First-principles data

When tetragonal LiBaZr2F11 (I4/m) is calculated with r2SCAN shifted to the HSE06 gap, the n∞ is 1.57, the electronic part of the relative permittivity (εel) is 2.45, the index of refraction at 589 nm is 1.58, the birefringence Δn at long wavelengths is 0.016, the optical anisotropy Δn (589 nm) is 0.016 and the Abbe number Vd is 84.
When tetragonal MgAu2Zn2 (I4/mmm) is calculated with r2SCAN meta-GGA, the average Mg Bader charge is 1.62 e, the average Au Bader charge is -1.17 e and the average Zn Bader charge is 0.36 e.